Calculated properties

## As1 Ca3 N1 in Cmcm
DFT (r2SCAN) results
bulk modulus K: 60 GPa

## Bi1 Cu3 La2 O10 Rb1 Sr2 in P-1
DFT (r2SCAN) results
bulk modulus K: 59 GPa

## hafnium ruthenium germanide (HfRu4Ge2) in P42/mnm
DFT (r2SCAN) results
bulk modulus K: 230 GPa

## Si in C2/m
DFT (r2SCAN) results
bulk modulus K: 83 GPa
measured: Si (diamond, Fd-3m): bulk modulus 98 GPa

## Lu2YC in R-3m
r²SCAN+D4 results
bulk modulus K: 66 GPa

## B20 CoGe in P213
DFT (PBEsol) results
bulk modulus K: 185 GPa

## GaTeI in P3m1
r²SCAN+D4 results
bulk modulus K: 20 GPa

## Ba1 La1 O1 S1 Sn1 Y1 in P4/mmm
r²SCAN+rVV10 results
bulk modulus K: 65 GPa

## Al2 Fr1 Sb1 Te2 in P-4m2
r²SCAN+D4 results
bulk modulus K: 33 GPa

## Mg14FeCrO16 in Pmmm
r²SCAN+U results
bulk modulus K: 167 GPa

## barium aluminum niobium oxide (Ba2AlNbO6) in R-3m
DFT (r2SCAN) results
bulk modulus K: 140 GPa

## cesium yttrium telluride (CsY3Te4) in R-3m
r²SCAN+rVV10 results
bulk modulus K: 41 GPa